Computed values

ScNbC₂ [R-3m, no. 166], neutral O in an interstitial position (Oᵢ), supercell of 28 atoms by DFT (PBEsol) -> near-Fermi-level density of states (DOS, window half-width ≈ 0.4 eV) 0.205 states/eV per atom
B₄N₃P [R-3m, no. 166], freestanding sheet, 5-layer-thick film by PBE+D3(BJ) (remark: doubtful) -> IP 5.8 eV